DFT results

monolayer CuInP2S6 in the CuInP2S6-type structure, ε_xx = ε_yy = -1%, uniform P → −P switching in a fixed cell; HSE06 on r²SCAN+rVV10 geometries (remark: not checked against measurements; not at this method's own saddle); switching barrier 221.21 meV per 10-atom cell